Sn2Ba6Ge (P-62m); r2SCAN meta-GGA; electrons per atom (filled shells, Ge 4s): 1.7; band centre from the Fermi level (filled shells, Ge 4s): -7.54 eV; electrons per atom (filled shells, Ge 4p): 4.3; band centre from the Fermi level (filled shells, Ge 4p): -1.37 eV
Ga3Cu8La3 (C2/m); r2SCAN meta-GGA; electrons per atom (filled shells, Ga 4s): 1.3; band centre from the Fermi level (filled shells, Ga 4s): -6.52 eV; electrons per atom (filled shells, Ga 4p): 2.5; band centre from the Fermi level (filled shells, Ga 4p): -2.64 eV
UBa2F8 (I4/mmm); r2SCAN+U; electrons per atom (filled shells, Ba 5p): 5.9; band centre from the valence band top (filled shells, Ba 5p): -11.52 eV; electrons per atom (filled shells, U 6d): 1.1; band centre from the valence band top (filled shells, U 6d): -5.35 eV; electrons per atom (filled shells, U 5f): 2.6; band centre from the valence band top (filled shells, U 5f): -1.05 eV
UTlSbO6 (Imma); r2SCAN meta-GGA; electrons per atom (filled shells, U 5f): 2.4; band centre from the valence band top (filled shells, U 5f): -2.01 eV; electrons per atom (filled shells, Sb 5s): 0.7; band centre from the valence band top (filled shells, Sb 5s): -8.00 eV; electrons per atom (filled shells, Sb 5p): 1.0; band centre from the valence band top (filled shells, Sb 5p): -4.60 eV
MoMnBa2O6 (R-3m); r2SCAN+U; electrons per atom (filled shells, Ba 5p): 5.9; band centre from the valence band top (filled shells, Ba 5p): -12.19 eV; electrons per atom (filled shells, Mn 3d): 5.2; band centre from the valence band top (filled shells, Mn 3d): -2.75 eV; electrons per atom (filled shells, Mo 4d): 3.3; band centre from the valence band top (filled shells, Mo 4d): -5.53 eV
SnRb2I2Cl2 (I4/mmm); r2SCAN+rVV10; electrons per atom (filled shells, Rb 4p): 6.0; band centre from the valence band top (filled shells, Rb 4p): -11.47 eV; electrons per atom (filled shells, Sn 5s): 1.9; band centre from the valence band top (filled shells, Sn 5s): -5.76 eV; electrons per atom (filled shells, Sn 5p): 1.5; electrons per atom (filled shells, I 5p): 5.6
PaBi3Cs3Se8 (R-3m); r2SCAN+rVV10; electrons per atom (filled shells, Pa 5f): 1.8; band centre from the valence band top (filled shells, Pa 5f): -0.99 eV; electrons per atom (filled shells, Se 4p): 4.7; band centre from the valence band top (filled shells, Se 4p): -3.03 eV
SnAu4Cu (Pmmm); r2SCAN meta-GGA; electrons per atom (filled shells, Sn 5p): 2.6; band centre from the Fermi level (filled shells, Sn 5p): -4.25 eV
W2VB4 (Immm); r2SCAN meta-GGA; electrons per atom (filled shells, V 3d): 3.9; band centre from the Fermi level (filled shells, V 3d): -3.19 eV; electrons per atom (filled shells, W 5d): 4.9; band centre from the Fermi level (filled shells, W 5d): -4.42 eV; electrons per atom (filled shells, B 2p): 2.6; band centre from the Fermi level (filled shells, B 2p): -6.29 eV
In5MoTi6 (C2/m); r2SCAN meta-GGA; electrons per atom (filled shells, In 5p): 2.5; band centre from the Fermi level (filled shells, In 5p): -2.98 eV
CdF4 (C2/m); r2SCAN+rVV10; electrons per atom (filled shells, Cd 4d): 9.9; band centre from the valence band top (filled shells, Cd 4d): -4.74 eV; electrons per atom (filled shells, F 2p): 5.3; band centre from the valence band top (filled shells, F 2p): -2.36 eV
CuPtLa2Ge2 (P-6m2); r2SCAN meta-GGA; electrons per atom (filled shells, La 5d): 2.0; band centre from the Fermi level (filled shells, La 5d): -2.33 eV; electrons per atom (filled shells, La 4f): 0.2; band centre from the Fermi level (filled shells, La 4f): -1.51 eV; electrons per atom (filled shells, Pt 5d): 8.9; band centre from the Fermi level (filled shells, Pt 5d): -3.42 eV
Sc6AsSe3S2 (C2/m); r2SCAN meta-GGA; electrons per atom (filled shells, Sc 3d): 1.9; band centre from the Fermi level (filled shells, Sc 3d): -3.32 eV; electrons per atom (filled shells, As 4s): 1.5; band centre from the Fermi level (filled shells, As 4s): -11.90 eV; electrons per atom (filled shells, As 4p): 4.1; band centre from the Fermi level (filled shells, As 4p): -3.63 eV
SnPuKF6 (P3); r2SCAN+U; electrons per atom (filled shells, K 3p): 6.0; band centre from the valence band top (filled shells, K 3p): -13.44 eV; electrons per atom (filled shells, Pu 6d): 0.9; band centre from the valence band top (filled shells, Pu 6d): -6.25 eV; electrons per atom (filled shells, Pu 5f): 5.1; band centre from the valence band top (filled shells, Pu 5f): -0.95 eV
In3Rh2 (Immm); r2SCAN meta-GGA; electrons per atom (filled shells, Rh 4d): 8.5; band centre from the Fermi level (filled shells, Rh 4d): -2.40 eV; electrons per atom (filled shells, In 5s): 1.0; band centre from the Fermi level (filled shells, In 5s): -6.08 eV; electrons per atom (filled shells, In 5p): 1.9; band centre from the Fermi level (filled shells, In 5p): -3.82 eV
Cs3SbO3 (P213); r2SCAN+rVV10; electrons per atom (filled shells, O 2p): 5.2; band centre from the valence band top (filled shells, O 2p): -1.57 eV
C7H6AgI2NS (P21/c); r2SCAN+rVV10; electrons per atom (filled shells, Ag 4d): 9.9; band centre from the valence band top (filled shells, Ag 4d): -2.62 eV; electrons per atom (filled shells, C 2p): 2.7; band centre from the valence band top (filled shells, C 2p): -5.71 eV; electrons per atom (filled shells, N 2p): 3.0; band centre from the valence band top (filled shells, N 2p): -7.61 eV
Sn4IrRhEu2 (Amm2); r2SCAN meta-GGA; electrons per atom (filled shells, Eu 5d): 1.8; band centre from the Fermi level (filled shells, Eu 5d): -3.17 eV; electrons per atom (filled shells, Eu 4f): 6.8; band centre from the Fermi level (filled shells, Eu 4f): -0.32 eV; electrons per atom (filled shells, Rh 4d): 8.5; band centre from the Fermi level (filled shells, Rh 4d): -2.47 eV
Ir2ZrHfLa (I-4m2); r2SCAN meta-GGA; electrons per atom (filled shells, Zr 4d): 3.0; band centre from the Fermi level (filled shells, Zr 4d): -2.39 eV; electrons per atom (filled shells, Ir 5d): 7.9; band centre from the Fermi level (filled shells, Ir 5d): -3.06 eV
ThCr2Si2-type Ru2BaAs2; r2SCAN meta-GGA; electrons per atom (filled shells, As 4p): 3.7; band centre from the Fermi level (filled shells, As 4p): -4.02 eV
HfAgRbTeSeS (P21/m); r2SCAN+rVV10; electrons per atom (filled shells, Rb 4p): 6.0; band centre from the Fermi level (filled shells, Rb 4p): -12.11 eV; electrons per atom (filled shells, Ag 4d): 9.8; band centre from the Fermi level (filled shells, Ag 4d): -5.08 eV; electrons per atom (filled shells, Hf 5d): 2.7; electrons per atom (filled shells, Te 5s): 1.8
CuY5 (C2/m); r2SCAN meta-GGA; electrons per atom (filled shells, Y 4d): 2.1; band centre from the Fermi level (filled shells, Y 4d): -1.07 eV; electrons per atom (filled shells, Cu 3d): 9.7; band centre from the Fermi level (filled shells, Cu 3d): -3.09 eV
AgPt2W (P4/mmm); r2SCAN meta-GGA; electrons per atom (filled shells, W 5d): 4.9; band centre from the Fermi level (filled shells, W 5d): -3.46 eV; electrons per atom (filled shells, Pt 5d): 8.9; band centre from the Fermi level (filled shells, Pt 5d): -3.85 eV; electrons per atom (filled shells, Ag 4d): 9.8; band centre from the Fermi level (filled shells, Ag 4d): -4.42 eV
AuYOSe (P21); r2SCAN meta-GGA; electrons per atom (filled shells, Se 4p): 4.6; band centre from the valence band top (filled shells, Se 4p): -2.63 eV
MoW2Se6 (P3m1); r2SCAN+rVV10; electrons per atom (filled shells, W 5d): 5.0; band centre from the valence band top (filled shells, W 5d): -3.14 eV; electrons per atom (filled shells, Mo 4d): 5.2; band centre from the valence band top (filled shells, Mo 4d): -3.05 eV; electrons per atom (filled shells, Se 4p): 4.2; band centre from the valence band top (filled shells, Se 4p): -3.64 eV
C13H12O4 (P21); r2SCAN+rVV10; electrons per atom (filled shells, C 2p): 2.7; band centre from the valence band top (filled shells, C 2p): -4.81 eV; electrons per atom (filled shells, H 1s): 0.7; band centre from the valence band top (filled shells, H 1s): -5.61 eV; electrons per atom (filled shells, O 2p): 4.5; band centre from the valence band top (filled shells, O 2p): -4.02 eV
hafnium monosulfide (P63/mmc); r2SCAN meta-GGA; electrons per atom (filled shells, Hf 5d): 3.2; electrons per atom (filled shells, S 3p): 4.5; band centre from the Fermi level (filled shells, S 3p): -5.92 eV
Fe5Ga (Cmmm); r2SCAN meta-GGA; electrons per atom (filled shells, Fe 3d): 6.7; band centre from the Fermi level (filled shells, Fe 3d): -2.62 eV; electrons per atom (filled shells, Ga 4s): 1.3; band centre from the Fermi level (filled shells, Ga 4s): -7.65 eV; electrons per atom (filled shells, Ga 4p): 2.8; band centre from the Fermi level (filled shells, Ga 4p): -4.01 eV
C12H24Br2N6S3Zn (R3); r2SCAN+rVV10; electrons per atom (filled shells, C 2p): 2.7; band centre from the valence band top (filled shells, C 2p): -4.59 eV; electrons per atom (filled shells, S 3p): 4.5; band centre from the valence band top (filled shells, S 3p): -1.62 eV; electrons per atom (filled shells, Br 4p): 5.7; band centre from the valence band top (filled shells, Br 4p): -0.89 eV
InSrBa (Pnma); r2SCAN meta-GGA; electrons per atom (filled shells, Ba 5p): 6.0; band centre from the Fermi level (filled shells, Ba 5p): -14.08 eV; electrons per atom (filled shells, In 5s): 1.7; band centre from the Fermi level (filled shells, In 5s): -4.92 eV; electrons per atom (filled shells, In 5p): 3.4; band centre from the Fermi level (filled shells, In 5p): -0.77 eV
Ti4RuS8 (C2/m); r2SCAN meta-GGA; electrons per atom (filled shells, Ti 3d): 2.7; band centre from the Fermi level (filled shells, Ti 3d): -3.38 eV; electrons per atom (filled shells, Ru 4d): 7.0; band centre from the Fermi level (filled shells, Ru 4d): -2.77 eV; electrons per atom (filled shells, S 3p): 4.5; band centre from the Fermi level (filled shells, S 3p): -4.01 eV
MgZn2Ga2 (I4/mmm); r2SCAN meta-GGA; electrons per atom (filled shells, Zn 3d): 9.9; band centre from the Fermi level (filled shells, Zn 3d): -7.81 eV; electrons per atom (filled shells, Ga 4s): 1.3; band centre from the Fermi level (filled shells, Ga 4s): -6.46 eV; electrons per atom (filled shells, Ga 4p): 2.8; band centre from the Fermi level (filled shells, Ga 4p): -3.79 eV